| crystal | symmetry | method | elastic constant (C11) [GPa] | elastic constant (C12) [GPa] | elastic constant (C13) [GPa] | elastic constant (C22) [GPa] | elastic constant (C23) [GPa] | elastic constant (C33) [GPa] |
|---|---|---|---|---|---|---|---|---|
| Ca4ZrN4 | P-1, #2 | DFT-r2SCAN | 163 | 53.4 | 64.2 | 173 | 53.8 | 164 |